Q: What does rev-vdW-DF2 give for β-zinc molybdate?
A: The crystallographic density Dx is 5.65 g/cm3 and the ΔE vs. competing phases is -38 meV per atom.
In the lab, ZnMoO4 (P-1) shows a density of 4.34 g/cm³.

Q: What does Meep, on r²SCAN give for Ba4GaZn3 in Pmm2?
A: The extinction ratio of the wire grid at 193 nm is 0.4 dB and the wire-grid transmittance T at λ = 193 nm is 14 %.

Task: estimate the MPB, on r²SCAN with the gap of HSE06 result for Li3MoN3 in Cmc21.
Answer: short-wavelength limit of anomalous group-velocity dispersion in a waveguide 756 nm

Task: estimate the r2SCAN result for GaGePt4Sc2 in Amm2.
Answer: spectral bandwidth of optical hyperbolicity 0.00 eV, metric chroma (C*) 3, lightness L* 76, CIELAB red–green component -1, b* value 3 and minimum plasma energy over polarizations 2.54 eV

Task: estimate the HSE06 result for In3AlAs4 in P-43m.
Answer: total magnetic moment per atom 0.00 μB/atom

Task: estimate the r2SCAN result for the (21-31) surface of Ge4O9Ra in P321 (remark: perhaps lowered by a distortion).
Answer: surface energy per unit area 1.18 J m⁻²

Q: What does HSE06 with spin-orbit coupling where it matters, at 300 K give for chalcopyrite LiGaTe2 in I-42d?
A: The m*_DOS,h (HSE06) is 0.46 m_0.

Task: estimate the HSE06 result for AlCu2InSe4 in I-4.
Answer: calculated band gap 1.47 eV

Task: estimate the r2SCAN result for Sr2CuTeO6 in I4/m (remark: the magnetic order is undecided).
Answer: total magnetic moment per atom 0.10 μB/atom

Task: estimate the r²SCAN's bands fitted to HSE06's (with spin-orbit coupling) result for BaP2Si in C2/c.
Answer: bandgap of the input band structure (HSE06 with SOC) 1.43 eV

Task: estimate the r2SCAN result for Y2InS in P63/mmc.
Answer: bulk elastic modulus 72 GPa

Q: What does r2SCAN give for Al5Bi3O12 in Ia-3d?
A: The absolute ratio of negative- to positive-Grüneisen mode contributions to thermal expansion at room temperature, calculated with r²SCAN is 0.00 %.